Computed values

formula; symmetry; case; method; result
Pt2Al3; P-3m1; -; hybrid DFT (HSE06); density of states within about 0.2 eV of the Fermi energy 0.158 states/eV per atom
Mn; R-3m; at 15 GPa; DFT (LDA); "density of states within about 0.2 eV of the Fermi energy 1.278 states/eV per atom; Fermi velocity averaged over the Fermi surface 3.221 10⁵ m/s"